{"compound": "AgCu2BiF8", "space_group": "I-4", "method": "r2SCAN+D3(BJ)", "maximum spin magnetic moment on a single atom [μB]": 0.755}